Calculated properties

Q: What does DFT-r2SCAN give for CdSnGeZnSe4 in Pm, No. 6?
A: The theoretical band gap is 0.74 eV.

Task: estimate the DFT-HSE06 result for RbCl3 in R-3m, No. 166 (with the lattice vectors of KCl3).
Answer: theoretical band gap 4.08 eV

Task: estimate the DD-RSH-CAM result for BaCdOTe in P63mc, No. 186.
Answer: theoretical band gap 2.87 eV

Task: estimate the SOGGA11-X result for Be2MgHgSe4 in I-4, No. 82 (with the lattice vectors of Be2CdHgSe4).
Answer: theoretical band gap 4.27 eV

Q: What does DFT-HSE06 give for Al2NP in P3m1, No. 156 (at 3 GPa)?
A: The theoretical band gap is 0.25 eV.

Q: What does DFT-HSE06 give for Rb2CdZrO4 in I-4?
A: The theoretical band gap is 4.22 eV.

Q: What does HISS give for RuPdZn2 in Fm-3m?
A: The theoretical band gap is 0.00 eV.

Task: estimate the DFT-PBEsol result for CuAuCdGeS3Te in P1, No. 1 (at 1 GPa).
Answer: theoretical band gap 0.32 eV

Task: estimate the B3PW91 result for half-Heusler HfPtGe (biaxial ε_∥ = +0.8%, (111) plane).
Answer: theoretical band gap 2.00 eV

Q: What does HISS give for Fr2KLaI6 in Fm-3m, No. 225?
A: The theoretical band gap is 4.77 eV.

Task: estimate the rev-vdW-DF2 result for MgNi2Al in P63/mmc, No. 194.
Answer: theoretical band gap 0.00 eV

Experimentally, unstrained Ir (phase not stated) has a band gap of 0 eV (metallic, no gap).
Q: What does DFT-HSE06 give for hcp iridium in P63/mmc, No. 194 (biaxial ε_∥ = +2.4%, (11-20) plane)?
A: The theoretical band gap is 0.00 eV.

Q: What does DFT-PBEsol give for ilmenite-type zinc metagermanate?
A: The theoretical band gap is 2.37 eV.

Q: What does HISS give for La4Cu3Ge in Pmm2 (+2.4% biaxial strain in the (001) plane)?
A: The theoretical band gap is 0.00 eV.

Task: estimate the SG4 result for Nb2Ti2CN2 in Imm2, No. 44 (with the lattice vectors of Nb2Mo2CN2).
Answer: theoretical band gap 0.00 eV

Task: estimate the B1WC result for anhydrous magnesium sulfate in I-4, No. 82 (+1% strain along the [001] axis, no transverse cell relaxation).
Answer: theoretical band gap 7.40 eV

Task: estimate the DD-RSH-CAM result for ZnGaAsS in R3m (+0.75% biaxial strain in the (0001) plane).
Answer: theoretical band gap 2.03 eV

Task: estimate the B1WC result for Bi3SbS4Br4 in P1, No. 1 (biaxial ε_∥ = +1.2%, (100) plane).
Answer: theoretical band gap 2.16 eV

Q: What does DFT-r2SCAN give for InAlAsSb in P2221, No. 17?
A: The theoretical band gap is 0.59 eV.

Task: estimate the DFT (LDA) result for YGaN2 in R3m.
Answer: theoretical band gap 1.29 eV

Task: estimate the DFT (LDA) result for TaWPt6 in P-6m2.
Answer: theoretical band gap 0.00 eV

Task: estimate the DFT-HSE06 result for PtCd3 in P4/mmm, No. 123.
Answer: theoretical band gap 0.00 eV

Experimentally, Ca2SnO4 (Pbam) has a band gap of 5.05 eV.
Task: estimate the DFT-HSE06 result for Ca2SnO4 in Cmce.
Answer: theoretical band gap 4.79 eV

Task: estimate the r2SCAN+SOC result for Pt3AuZn4 in P4/mmm.
Answer: theoretical band gap 0.00 eV

Task: estimate the r2SCAN+D3(BJ) result for HgAlSI in P3m1, No. 156.
Answer: theoretical band gap 1.15 eV

Q: What does RS-DDH give for Ga4Te3Se in Pm, No. 6 (+4.5% shear, axes [100] and [010])?
A: The theoretical band gap is 1.01 eV.

Q: What does DFT-r2SCAN give for FeNiPd7 in Fmm2, No. 42?
A: The theoretical band gap is 0.00 eV.

Task: estimate the r2SCAN+SOC result for IrRhCuSi in F-43m, No. 216.
Answer: theoretical band gap 0.00 eV

Q: What does DFT-HSE06 give for TlGaF4 in P4/mmm (on the lattice of CsGaF4) (remark: doubtful: two programs disagree under PBEsol)?
A: The theoretical band gap is 5.76 eV.

Task: estimate the DFT-r2SCAN result for CaMgSe2 in R-3m, No. 166.
Answer: theoretical band gap 2.89 eV

In experiments on HfPd2Al (L2_1, Fm-3m), the band gap is 0 eV (a metal, no gap).
Task: estimate the PBEsol+DMFT result for HfPd2Al in I4/mmm, No. 139.
Answer: theoretical band gap 0.00 eV

Q: What does DD-PBE0 give for beryllium peroxide in Pa-3, No. 205?
A: The theoretical band gap is 7.79 eV.